First-principles data

Formula & Case & Functional & Remark & Result \\
\hline
splitting of NiO(CH2CHCH2)* into co-products NiO* and CH2CHCH2* on the (111) face of nickel & - & RPBE//rev-vdW-DF2 & this method puts whole depositions too far uphill & reaction energy with each species adsorbed separately 0.66 eV \\
H-passivated Si(001)-(2×1) & reaction H* + H* → H2(g) (recombinative desorption) at neighbouring atoms of two dimers in one row (Si-H and Si-H), 2.36 nm² supercell & HSE06-D3(BJ)//r2SCAN+rVV10 & not checked against measurements & net reaction energy to the desorbed, separated products 2.33 eV; reaction energy, final state = products on the surface before desorption 2.25 eV; ΔE_des of the gaseous product 0.08 eV \\
clean ruthenium (0001) surface & reaction Ta(NMe2)5 → C10H29N5Ta* + H* (by C-H scission; Ta(NMe2)5 = pentakis(dimethylamido)tantalum) at a full inhibitor layer of aniline (bound by aniline → C6H6N* + ½ H2; 1.9 per nm²), surface cell area 1.57 nm² & optB88-vdW//r2SCAN+rVV10 & not checked against measurements; a product has no bond to the surface, and might desorb & energy of the adsorbed products relative to the separated reactants -0.58 eV \\
bare TiN(100) & reaction MoOCl4 → MoOCl3* + Cl* at a full inhibitor layer of pyridine (bound by pyridine → C5H4N* + ½ H2; 4.5 per nm²), 1.78 nm² cell & optB88-vdW//r2SCAN+rVV10 & not checked against measurements; a product has no bond to the surface, and might desorb; its electronic state is in doubt & energy of the adsorbed products relative to the separated reactants -2.35 eV \\